With HSE06 on r²SCAN geometries, we obtain for an O atom (bonded to 1 In and 3 Zn; 2.88 Å from the defect) at interstitial H (charge -1; as H on metal; nearest metals Zn at 1.6 Å, Zn at 1.7 Å, In at 3.3 Å, Zn at 3.4 Å and Zn at 3.4 Å) in low-density a-InGaZnO₄ model with ρ = 5.24 g·cm⁻³ (remark: such values missed their lab check; a learned potential made the glass; usually not the lowest form at this charge) a ¹⁷O quadrupole coupling constant (C_Q) of 3.24 MHz.